Simulation summary

AM05 predicts that Ru3MoN2 in P3m1, No. 156 has a formation energy of 0.34 eV per atom. r2SCAN gives ordered CdPb4Se1.5S0.5Te3 in Pm, No. 6 (remark: doubtful: the cells may differ in a second way, such as a distortion that only some of them made, so their differences needn't come from the stated change) a formation energy of -0.48 eV per atom. rSCAN predicts that SbSO in I4/mmm (remark: doubtful: it includes the strain energy of another functional's geometry) has a formation energy of -0.77 eV per atom. r2SCAN gives Ag2Cu3NiSn2 in Pm, No. 6 a formation energy of 0.07 eV per atom. LDA gives ordered In0.75Ga0.25As0.5Sb0.5 in Pmm2, No. 25 (remark: doubtful: it includes the strain energy of another functional's geometry) a formation energy of -0.12 eV per atom. PET-OMat-S (machine-learned potential) gives ordered In0.5Ga0.25Sc0.25N in Amm2, No. 38 a formation energy of -0.48 eV per atom. PBEsol predicts that ordered PbCdS0.5Te1.5 in C2/m, No. 12 has a formation energy of -0.32 eV per atom. PBEsol predicts that ordered Sn0.4Ge0.6Se0.4Te0.6 in Imm2, No. 44 has a formation energy of -0.20 eV per atom. BEEF-vdW predicts that CuZn4O5 in Immm, No. 71 (remark: doubtful: it includes the strain energy of another functional's geometry) has a formation energy of -1.12 eV per atom. r2SCAN predicts that WPt6Ti5 in Cmmm has a formation energy of -0.86 eV per atom. vdW-DF-cx gives ordered Sn0.5Si0.125Ge0.375 in Pmm2, No. 25 (remark: doubtful: it includes the strain energy of another functional's geometry) a formation energy of 0.09 eV per atom. PBEsol gives AgPd2Zn in Fm-3m a formation energy of -0.30 eV per atom. PBEsol gives ordered In0.4Ga0.2Al0.4Sb in I-4m2, No. 119 a formation energy of -0.08 eV per atom. LDA gives Co2AlCu in P4mm, No. 99 a formation energy of -0.15 eV per atom. HSE06 predicts that Zr2AuAl in I4/mmm, No. 139 (remark: doubtful: it includes the strain energy of another functional's geometry) has a formation energy of -0.50 eV per atom. PBEsol gives chalcopyrite AuInSe2 a formation energy of -0.25 eV per atom.